DFT results

LaRhNiSi₂ (100) surface in #129, 8.2 Å film
functional: HSE06
average DOS within approximately ±0.2 eV of the Fermi level: 0.421 states/eV per atom

VNi₃ in #194
functional: r²SCAN
average DOS within approximately ±0.2 eV of the Fermi level: 0.814 states/eV per atom